crystal & space group & theory & distance to the next valence band of its spin [eV] \\
\hline
Cs1 Mn1 Sc1 Se3 & Cmcm, orthorhombic & r2SCAN+rVV10 & 0.00 \\